Formula  System  Method  Magnetic ions' share of the states at the poorer edge of the gap by DMFT, taken as 0 if there is no gap or a wide band sets it [%]
rhombohedral LaMnO₃  double counting: following, kelvin: 600  PBEsol+DMFT at 600 K  0.0